Computed values

Task: estimate the r²SCAN result for InTaO3 (space group Fd-3m).
Answer: bulk modulus B0 140 GPa